{"compound": "AgSO4 (silver(II) sulfate)", "space_group": "I-4", "method": "DFT (PBEsol)", "density of states N(E) averaged over approximately E_F ± 0.2 eV [states/eV per atom]": 0.618}
{"compound": "CaFe2Si2", "space_group": "I4/mmm", "system": "[100] axis strained uniaxially by +2%", "method": "HSE12", "density of states N(E) averaged over approximately E_F ± 0.2 eV [states/eV per atom]": 0.297, "spin polarization near E_F [%]": -21.44, "largest local magnetic moment (spin contribution) [Bohr magnetons]": 3.215}
{"compound": "Co2GaZn", "space_group": "Fm-3m", "method": "AM05", "remark": "doubtful: the average over energy may be far from the value at the Fermi level itself, and can even change the other way", "density of states N(E) averaged over approximately E_F ± 0.2 eV [states/eV per atom]": 0.607}
{"compound": "AuInNi", "space_group": "Imma", "method": "HISS", "density of states N(E) averaged over approximately E_F ± 0.2 eV [states/eV per atom]": 0.328}
{"compound": "IrMo", "space_group": "P4/mmm", "method": "MS2", "density of states N(E) averaged over approximately E_F ± 0.2 eV [states/eV per atom]": 0.498, "mean Fermi velocity ⟨v_F⟩ [10⁵ m/s]": 7.444}
{"compound": "CoB (cobalt monoboride)", "space_group": "Cmcm", "system": "+1.12% [010]/[100] shear strain", "method": "DFT-LDA", "density of states N(E) averaged over approximately E_F ± 0.2 eV [states/eV per atom]": 0.354, "mean Fermi velocity ⟨v_F⟩ [10⁵ m/s]": 3.210}
{"compound": "SrN2 (strontium diazenide)", "space_group": "I4/mmm", "method": "r²SCAN+rVV10", "density of states N(E) averaged over approximately E_F ± 0.2 eV [states/eV per atom]": 0.493, "mean Fermi velocity ⟨v_F⟩ [10⁵ m/s]": 5.298}
{"compound": "As2Ga2NbTi", "space_group": "P4mm", "system": "cell parameters taken from TiNbSi2As2", "method": "DFT (PBEsol)", "density of states N(E) averaged over approximately E_F ± 0.2 eV [states/eV per atom]": 0.446}
{"compound": "NbS3TeZr", "space_group": "P3m1", "method": "BLYP+SOC", "density of states N(E) averaged over approximately E_F ± 0.2 eV [states/eV per atom]": 0.584}
{"compound": "Sc3CuRh2Ga3", "space_group": "P-62m", "method": "HSE06 hybrid DFT", "density of states N(E) averaged over approximately E_F ± 0.2 eV [states/eV per atom]": 0.487}
{"compound": "AlGa4N4P", "space_group": "R3m", "method": "BLYP", "density of states N(E) averaged over approximately E_F ± 0.2 eV [states/eV per atom]": 0.063}
{"compound": "Pd3S3Se2Te", "space_group": "P3m1", "method": "HSEsol", "density of states N(E) averaged over approximately E_F ± 0.2 eV [states/eV per atom]": 0.267}